DFT results

At the HSE06, intrinsic part, bands filled at 300 K level, CuSn2Bi3 (space group Imm2, no. 44) shows a spin Hall conductivity in HSE06 of 141 ħ/e S/cm and a spin Hall conductivity in HSE06 with the spin along its own flow of 159 ħ/e S/cm.